Simulation summary

compound, symmetry, case, theory, remark, result
Zr2InN MAX phase, -, O_i defect, DFT-r2SCAN, -, binding energy Eb of one inserted O atom 3.31 eV; effective volume of one added oxygen atom 9.9 Å3; change in the cell's net magnetic moment due to a single oxygen interstitial 0.00 Bohr magnetons
BaB4O7 (barium tetraborate), No. 62, O_i defect, DFT-r2SCAN, -, binding energy Eb of one inserted O atom -2.34 eV; effective volume of one added oxygen atom 14.0 Å3; change in the cell's net magnetic moment due to a single oxygen interstitial 0.00 Bohr magnetons
IrGe, No. 62, O_i defect, DFT-r2SCAN, with a doubt in its output, binding energy Eb of one inserted O atom -0.36 eV
Rh7B3, P63mc, interstitial O, DFT-r2SCAN, -, binding energy Eb of one inserted O atom -0.19 eV; effective volume of one added oxygen atom 12.1 Å3; change in the cell's net magnetic moment due to a single oxygen interstitial 0.00 Bohr magnetons
Cs2Sr3Cl8, No. 12, O_i defect, r2SCAN+rVV10, -, binding energy Eb of one inserted O atom -0.72 eV; effective volume of one added oxygen atom -7.9 Å3; change in the cell's net magnetic moment due to a single oxygen interstitial 0.00 Bohr magnetons
Ba6MgHf(BO3)6, No. 148, O_i defect, BEEF-vdW, -, binding energy Eb of one inserted O atom -0.94 eV; effective volume of one added oxygen atom 21.0 Å3; change in the cell's net magnetic moment due to a single oxygen interstitial 0.00 Bohr magnetons
YHfN2, No. 166, O_i defect, DFT (LDA), -, binding energy Eb of one inserted O atom 1.60 eV; effective volume of one added oxygen atom 11.2 Å3; change in the cell's net magnetic moment due to a single oxygen interstitial 0.00 Bohr magnetons
L12 Ni3Ge, No. 221, O_i defect, DFT-r2SCAN, -, binding energy Eb of one inserted O atom -1.00 eV; effective volume of one added oxygen atom 13.3 Å3; change in the cell's net magnetic moment due to a single oxygen interstitial 2.32 Bohr magnetons